{"compound": "2-atom magnesium cluster supported on monolayer PtSe₂ in the 1T phase", "system": "lowest-energy geometry found, no chemical reaction with the support", "method": "DFT-PBEsol", "remark": "the same calculation in r2SCAN+rVV10 missed its lab check", "energy per atom to break the cluster up completely into isolated adatoms on the surface [eV]": 0.00, "energy required to detach a single atom from the cluster onto the bare surface as an isolated adatom [eV]": -0.01, "energy per metal atom referenced to the bulk phase of the metal [eV]": 0.76, "energy released per atom on forming the adsorbed cluster from free gas-phase atoms (positive if exothermic) [eV]": 0.96}
{"compound": "theta-Al₂O₃", "system": "hafnium substitutional on aluminum neighboring a silicon substitutional on aluminum, charge +1, spin 1/2, on the Al site with 4 O at a mean 1.77 Å and the Al site with 6 O at a mean 1.93 Å, about Cs symmetry, nucleus: Hf with 6 O at 2.03 to 2.25 Å, part of the defect and with the most spin", "method": "DD-PBE0 on HSE06 geometries", "remark": "this charge is never the stable one", "N↑ − N↓ in the atom's Voronoi cell [electrons]": 0.442}
{"compound": "the transition state of the gas-phase protolysis RuCl2(CO)3 + N2H4 → Ru(NH2NH)Cl(CO)3 + HCl", "system": "singlet path, step 1 of 2", "method": "ωB97X-D3(BJ)", "magnitude of the imaginary vibrational frequency [cm⁻¹]": 208, "net Hirshfeld charge on the first reactant moiety [e]": -0.32}
{"compound": "non-crystalline In-Ga oxide of metal composition In:Ga = 3:1", "system": "In atom (bonded to 5 O; 3.48 Å from the defect) at interstitial H (charge +1; as a hydroxyl; nearest metals In at 2.7 Å, In at 2.7 Å, In at 2.8 Å, Ga at 3.1 Å and In at 3.5 Å)", "method": "DFT-r2SCAN", "remark": "not checked against measurements; a learned potential made the glass; without the cell's charged background, about 0.2 eV higher per unit of positive charge; with the core hole its sign may differ", "In 1s binding energy shift in the initial-state approximation, relative to the In mean in the pristine film [eV]": 0.19, "change in the atom's initial-state In 1s binding energy on introducing the defect [eV]": 0.01}
{"compound": "interstitial Zr atom in amorphous hydrogenated silicon carbonitride, a-SiCN:H, containing 39 at.% H", "system": "charge state +2, EF at midgap, averaged over the lowest-energy site of each cell", "method": "DFT-r2SCAN", "remark": "not checked against measurements; the glass is a bond-switching model", "solution energy relative to bulk Zr [eV]": 2.09, "formation energy with μ_Zr set to the energy of an isolated Zr atom [eV]": -3.58}
{"compound": "isolated slab with 5 metal-atom layers built from bulk P21/c Hf₀.₅Zr₀.₅O₂ in the (111) orientation", "system": "layered Hf/Zr ordering, 3 adsorbed HCl per face, 49 Å² surface cell", "method": "LDA on r2SCAN+rVV10 geometries", "remark": "not checked against measurements", "γ_surf (mean of both faces, relative to the crystal and free HCl at 0 K) [J m-2]": -0.17, "formation energy relative to monoclinic P21/c bulk and gas-phase HCl at 0 K [meV per cation]": -53.6}
{"compound": "vacancy-compensated La-doped Pca2₁ ZrO₂, La on 6.25% of cation sites and vacancies on 1.56% of O sites", "system": "(001) thin film, in-plane biaxial strain +2%, one Zr₃₀La₂O₆₃ quasirandom supercell, homogeneous ferroelectric switching with the path passing through the tetragonal polymorph", "method": "r2SCAN+rVV10", "transition-state cell volume normalized per cation site [Å³]": 35.68, "calculated band gap (at the transition state) [eV]": 3.88}
{"compound": "hydroxylated h-La₂O₃(0001) with 10.0 OH nm⁻²", "system": "B atom (in B2H6; bonded to 3 H, and to O of the surface) of reacted B2H6 (rearranged), areal coverage of 0.83 per square nanometer", "method": "r2SCAN ΔSCF on r2SCAN+rVV10 geometries", "remark": "its lab check passed, but had no case like this; one of several forms of this termination; the surface is metastable, as it has a lower form; other products may be lower; a little less sure, as it converged slowly", "B 1s core-level binding energy (CLBE, from the surface's pre-adsorption vacuum level, aligned to one measured peak) [eV]": 193.72}
{"compound": "self-trapped holes (a peroxide at charge +2) in amorphous Ga-Zn oxide (Ga:Zn = 1:2)", "system": "within a few Å of an O site at the valence band maximum, originally coordinated to four Zn atoms at 1.94, 1.95, 1.99 and 2.04 Å", "method": "HISS", "remark": "a learned potential made the glass; not checked against measurements, and a related check on crystals missed; a single hole may be bound too weakly; one site in one model", "correlation energy U including structural relaxation [eV]": -0.71}
{"compound": "IrAl", "space_group": "Pm-3m", "system": "V on Ir's site", "method": "PBEsol on r2SCAN geometries", "remark": "not checked against measurements", "solution energy of V relative to bulk V and bulk Ir [eV]": 1.36}
{"compound": "amorphous Si2N2O with 1.7 NH2, 3.4 OH and 3.4 NH per nm²", "system": "etch step (*N)(*O)2Si(OH) + H2O(g) + H2O(g) → (*N)(*O)Si(OH)2 + *OH + H2O(g) (H2O breaking the Si-O back bond, with a second H2O as the proton's relay), at the Si that starts bonded to O at 1.62, O at 1.63, O at 1.63 and N at 1.71 Å, whose 1.63 Å bond breaks, 1.18 nm² cell", "method": "HSE06-D3(BJ)//r2SCAN+rVV10", "remark": "not checked against measurements; its edge-sharing tetrahedra may be unusually reactive; one patch of a glass that a learned potential made; one site of one small amorphous model; the surface is metastable, as it has a lower form", "ΔE_rxn with reactants and products at infinite separation [eV]": 0.15, "energy of the adsorbed products relative to the separated reactants [eV]": -0.87}
{"compound": "amorphous In-Ga-Zn oxide (In:Ga:Zn = 1:4:1)", "system": "O atom (neighbours Ga at 1.92 Å (which has 4 O), In at 2.15 Å (5 O), Ga at 2.18 Å (5 O), In at 2.19 Å (5 O); 2.5 Å from the defect) at an O vacancy (charge +2; the missing O was bonded to 1 In and 2 Ga; nearest metals In at 2.2 Å, Ga at 2.7 Å, Ga at 2.8 Å, In at 3.3 Å and Ga at 3.5 Å), 1 eV broadening, energy scale calibrated to ZnO's measured peak", "method": "r2SCAN with half a core hole", "remark": "such values missed their lab check; a learned potential made the glass", "O K-edge onset energy (σ = 0.25 Mb) [eV]": 531.58, "intensity-weighted mean energy of the O K-edge absorption (528–548 eV) [eV]": 538.93, "O K-edge NEXAFS peak position (1st of 3) [eV]": 535.6, "O K-edge absorption peak energy (2nd of 3 peaks) [eV]": 540.9, "photon energy at the 3rd of 3 O K-edge absorption maxima [eV]": 547.0}
{"compound": "OH⁻-mediated aqueous cleavage, with N(CH₃)₄⁺, of the Si-Si bond of SiF-Si at a cage corner, in a ten-atom silicon cluster model capped with H mimicking a (111) face", "system": "explicit solvation by 3 extra waters, 1 molar etchant in preassociated form, associative channel", "method": "LC-ωPBE-D3(BJ)/SMD//B3LYP-D4", "remark": "this method missed its lab check", "activation free energy at 25 °C (largest rise from the reactants or any earlier minimum) [kJ mol⁻¹]": 45.8, "log10 of the Eyring rate constant per bond (s⁻¹) at 25 °C and 1 M preassociated etchant": 4.8}
{"compound": "TaF₅* → TaF₄* + F* on Al-terminated Al₃Ta(110) with 17.2 Al/nm² preadsorbed", "system": "slab area 1.4 × 10⁻¹⁴ cm² per cell", "method": "r2SCAN+rVV10//rev-vdW-DF2", "remark": "the same calculation in rev-vdW-DF2 missed its lab check on clean surfaces' barriers", "activation energy (Ea) relative to the adsorbed reactant state [eV]": 0.32, "ETS − E(gas-phase reactant) [eV]": -0.79, "ΔEa,app (covered − clean), with gas-phase reference states [eV]": 1.64}
{"compound": "α-cristobalite SiO₂(101) with a single-silanol density of 4.9 nm⁻²", "system": "band of the Si-O stretch of OH bonded to Hf and Si (one mode per cell) at the reacting site after the step O-HfCl3* + NH3 → O-HfCl2(NH2)* + HCl (earlier: HfCl4 binds at O-H and loses Cl as HCl), computational cell 1.6 nm² in area", "method": "r2SCAN+rVV10", "remark": "not checked against measurements; the product may have lower forms", "per-cell infrared absorption intensity for light polarized normal to the surface [km/mol]": 47}
{"compound": "clean Al(111)", "system": "band of the C-C stretch of CH bonded to two C (mixed with the bend of CH bonded to two C; the 3rd highest in wavenumber of 4 such; one mode per cell) at the reacting site after the step RuCp2 → Ru(C5H5)* + C5H5*, computational cell 1.1 nm² in area", "method": "r2SCAN+rVV10", "remark": "not checked against measurements; the product may have lower forms", "per-cell infrared absorption intensity for light polarized normal to the surface [km/mol]": 0.4}
{"compound": "unmodified TiN (100) surface", "system": "ordered monolayer of the alcohol C12H26O (R-OH → RO* + ½ H2, R = dodecyl), areal density 3.74 nm⁻², 1-molecule supercell", "method": "rev-vdW-DF2", "remark": "not checked against measurements", "grafting energy per molecule from the vapour onto the ungrafted surface (favourable when negative) [eV]": -2.23, "reaction energy per unit area relative to the uncoated surface and gas-phase molecules (negative = favorable) [eV/nm²]": -8.3, "Φ_bare [eV]": 3.20}
{"compound": "O vacancy complexed with NH near the o-HfO₂(100)/a-SiO₂ heterointerface", "system": "located 0.7 Å inside the orthorhombic HfO₂ layer from interface 1", "method": "DFT-HSE06", "remark": "one site in one model; the passivant doesn't stay bonded at the defect; its depth differs with its charge", "M_tot (spin) for charge state +5 [μB]": 1, "Hirshfeld spin population of the most spin-polarized atom, N, charge state +5 [μB]": 0.47}
{"compound": "In-Ga-Zn oxide (amorphous, 1:1:2 metal atomic ratio)", "system": "Zn atom (bonded to 3 O and 1 H; to 4 O without the defect; 1.81 Å from the defect) at interstitial H (charge -1; as H on metal; nearest metals Zn at 1.7 Å, Zn at 1.8 Å, Zn at 2.8 Å, Zn at 3.0 Å and In at 3.0 Å)", "method": "DFT-r2SCAN", "remark": "not checked against measurements; a learned potential made the glass; usually not the lowest form at this charge; without the cell's charged background, about 0.2 eV higher per unit of positive charge; with the core hole its sign may differ", "Zn 1s binding energy shift in the initial-state approximation, relative to the Zn mean in the pristine film [eV]": -0.25, "change in the atom's initial-state Zn 1s binding energy on introducing the defect [eV]": -0.09}
{"compound": "rearranged amorphous Si₃N₄ with F and NH", "system": "one impact of a neutral 15 eV Ar atom, vertical incidence, aimed 0.1 Å from the highest Si, line passing 0.69 Å from an F at z = +0.6 Å and 0.10 Å from an Si at z = −0.8 Å (z up from the top), slab 0 K, depth below the host's top atom, negative above", "method": "r2SCAN molecular dynamics", "remark": "one trajectory, not a mean; a learned potential made the glass", "shortest projectile–atom distance in the 1.3 fs snapshot [Å]": 3.23, "shortest projectile–atom distance in the 8.8 fs snapshot [Å]": 2.61, "shortest projectile–atom distance in the 16.3 fs snapshot [Å]": 2.04, "shortest projectile–atom distance in the 23.8 fs snapshot [Å]": 1.74, "shortest projectile–atom distance in the 25.3 fs snapshot [Å]": 1.75, "shortest projectile–atom distance in the 38.8 fs snapshot [Å]": 2.50}
{"compound": "diamond-cubic Ge", "space_group": "Fd3̄m", "system": "aluminum substitutional neighboring a sulfur substitutional, at the measured lattice, charge 0, spin 1/2, about C3v symmetry, nucleus: Ge with 4 Ge at 2.45 to 2.46 Å, 2.45 Å from the atom with the most spin, mean of 6 alike", "method": "DFT-HSE06", "remark": "the cell is far too small for this state; sensitive to the k-mesh", "N↑ − N↓ in the atom's Voronoi cell [electrons]": 0.015, "PAW-sphere s spin population of the atom [electrons]": 0.001, "local p-channel spin population (PAW-sphere projection) [electrons]": 0.001, "integrated d spin density inside the atomic PAW sphere [electrons]": 0.002}
{"compound": "6-cation-layer free-standing (0001) slab of hexagonal wurtzite AlN (P63mc)", "system": "(2×2) surface cell of 33 Å², Cl⁻ added to the positive face and H⁺ to the negative face, 2 of each", "method": "r2SCAN on r2SCAN+rVV10 geometries", "remark": "not checked against measurements; includes the effect of the field from its faces' net charge; the bare film is only metastable", "reaction energy relative to the bare film per pair of charges added to the surfaces, with uptake of HCl (negative if favorable) [eV]": -6.052}
{"compound": "Al₂Au", "space_group": "Fm3̄m", "system": "neutral aluminum monovacancy", "method": "DFT-r2SCAN", "remark": "not checked against measurements", "formation energy relative to bulk Al [eV]": 1.90}
{"compound": "the reaction Ru(acac)(CO)2* → Ru(acac)(CO)* + CO* on Al/Ru-terminated RuAl(110)", "system": "acac: acetylacetonate", "method": "rev-vdW-DF2", "remark": "this method missed its lab check", "activation energy (Ea) relative to the adsorbed reactant state [eV]": 0.54}